The (101) surface of Pd2AuHg in P4/mmm was studied in DFT (r2SCAN), where its workfunction equals 4.85 eV.

Within DFT (r2SCAN), Ni₂AlSi₃(01-16) surface in P-3m1, no. 164 (nonmagnetic calculation) is found to have a workfunction of 4.64 eV.

CaNi₂Rh₃(30-31) surface in P6/mmm, no. 191 (nonmagnetic calculation) was studied in DFT (r2SCAN), where its workfunction equals 4.15 eV.

Within r2SCAN+rVV10, Er₂RhAs₂(10-12) surface in P6₃/mmc, no. 194 is found to have a workfunction of 3.36 eV.

Within DFT (r2SCAN), Y₂NiN(130) surface in Cmcm, no. 63 (nonmagnetic calculation) is found to have a workfunction of 3.59 eV.

Nd₅NSe₄(131) surface in C2/m, no. 12 was studied in DFT (r2SCAN), where its workfunction equals 2.46 eV.

A (10-11)-oriented surface of GdB₂ (gadolinium diboride) in P6/mmm, no. 191 was studied in DFT (r2SCAN), where its workfunction equals 2.98 eV.

Heusler Ru₂VGa(110) surface was studied in DFT (r2SCAN), where its workfunction equals 4.66 eV.

The (111) surface of Ca2TaO4 in Pbca was studied in DFT (r2SCAN), where its workfunction equals 2.78 eV.

Within DFT (r2SCAN), Cu₃Se₂(211) surface in Imma, no. 74 is found to have a workfunction of 5.28 eV.

SrNiGa₂Ge(100) surface in I4mm, no. 107 (nonmagnetic calculation) was studied in DFT (r2SCAN), where its workfunction equals 3.70 eV.

Within DFT (PBEsol), HfRe(210) surface in Pm-3m, no. 221 is found to have a workfunction of 4.04 eV.